Calculated properties

| formula | space group | theory | remark | formation energy [eV per atom] | measured |
|---|---|---|---|---|---|
| Rb2NaLiS2 | No. 115 | SevenNet-l3i5 (machine-learned potential) | - | -1.11 | - |
| MoPtSe4 | No. 187 | rVV10 | - | -0.21 | - |
| Sr3CaSiGeO8 | No. 5 | MACE-MPA-0 (machine-learned potential) | - | -2.91 | - |
| Ag6Si | No. 12 | rev-vdW-DF2 | doubtful: it includes the strain energy of another functional's geometry | 0.09 | - |
| Cs2PdTe2 | No. 71 | MS1 | - | -0.92 | - |
| MgCd2BeS4 | No. 6 | r2SCAN meta-GGA | - | -1.06 | - |
| Ba3In2As3P | No. 5 | r2SCAN+D4 | - | -1.06 | - |
| NbRuPdCu | No. 47 | optB88-vdW | - | -0.19 | - |
| Fr4K2IBr5 | Cm | r2SCAN meta-GGA | - | -2.00 | - |
| RbBC | No. 194 | GGA-PBEsol | - | 0.40 | - |
| monoclinic aluminium niobate | - | SOGGA | - | -2.87 | - |
| W2AlC | P63/mmc | GGA-PBEsol | - | -0.03 | - |
| BaAg2Zn | No. 166 | rev-vdW-DF2 | - | -0.23 | - |
| ordered CdSe0.5Te0.5 | No. 160 | SCAN | doubtful: it includes the strain energy of another functional's geometry | -0.57 | - |
| CaLa2SnO | P4/mmm | SevenNet-l3i5 (machine-learned potential) | - | -1.59 | - |
| La6Al3Ga2Ge | C2 | optB88-vdW | doubtful: it includes the strain energy of another functional's geometry | -0.57 | - |
| In2Al3As2Sb3 | No. 160 | optB86b-vdW | - | -0.18 | - |
| Sr2CaFe3Si6 | C2/m | GGA-PBEsol | - | -0.46 | - |
| CuAg | No. 187 | MS2 | - | 0.14 | - |
| KNaCd2Bi2 | P4mm | AM05 | - | -0.25 | - |
| Mg2Y6GaSi3 | No. 107 | r2SCAN+D3(BJ)-ATM | - | -0.44 | - |
| VZrCN | P4/nmm | GGA-PBEsol | - | -1.12 | - |
| MgMnTeO6 | P312 | HSE06 hybrid DFT | not the ground state | -1.64 | - |
| magnesium cyanamide | No. 166 | rVV10 | - | -0.77 | formation enthalpy -60.3 kcal/mol, or -0.654 eV/atom (298 K) |
| cubic cadmium(II) fluoride | - | GGA-PBEsol | - | -2.17 | formation enthalpy -700.4 kJ/mol (298 K, fluorine bomb calorimetry) |
| RbInO2 | No. 166 | BEEF-vdW | - | -1.55 | - |
| La2Ru2Zn | No. 71 | r2SCAN meta-GGA | - | -0.27 | - |
| HgZnSTe | I212121 | r2SCAN meta-GGA | - | -0.46 | - |
| Cs2CdBr | Cmcm | r2SCAN meta-GGA | - | -1.05 | - |
| ordered Sn0.375Si0.125Ge0.5 | No. 38 | GGA-PBEsol | - | 0.09 | - |
| TaNbInC | No. 164 | HSE06 hybrid DFT | - | -0.55 | - |
| NaAcSbH | No. 187 | r2SCAN+SOC | doubtful: it includes the strain energy of another functional's geometry | -0.82 | - |